Calculated properties

Task: estimate the r²SCAN+U+rVV10 result for CsIn2VCl6 (P21/c).
Answer: VBM offset between the two spin channels 0.04 eV and CBM offset between the two spin channels 1.53 eV